CuY2Zn (space group P4/mmm, #123) / r²SCAN / width of the hyperbolic frequency range 0.00 eV / absorptive part ε2 of the interband dielectric function averaged from 800 to 2500 nm 29
Ni5GeP2 (space group Immm) / r²SCAN / width of the hyperbolic frequency range 0.00 eV / absorptive part ε2 of the interband dielectric function averaged from 800 to 2500 nm 41
Ni4GeSi (space group Pnma) / r²SCAN / width of the hyperbolic frequency range 0.00 eV / absorptive part ε2 of the interband dielectric function averaged from 800 to 2500 nm 34
Ag2Al2La (space group P4/nmm, #129) / r²SCAN / width of the hyperbolic frequency range 0.00 eV / absorptive part ε2 of the interband dielectric function averaged from 800 to 2500 nm 29
LaMg5Cu2 (space group Immm) / r²SCAN / width of the hyperbolic frequency range 0.00 eV / absorptive part ε2 of the interband dielectric function averaged from 800 to 2500 nm 39
CuGa8In2 (space group P4/mmm, #123) / r²SCAN / width of the hyperbolic frequency range 0.00 eV / absorptive part ε2 of the interband dielectric function averaged from 800 to 2500 nm 94
In2Sn3Bi2 (space group Pnnm) / r2SCAN+rVV10 / width of the hyperbolic frequency range 0.00 eV / absorptive part ε2 of the interband dielectric function averaged from 800 to 2500 nm 107
AuGa2Sr2 (space group C2/m, #12) / r²SCAN / width of the hyperbolic frequency range 0.00 eV / absorptive part ε2 of the interband dielectric function averaged from 800 to 2500 nm 32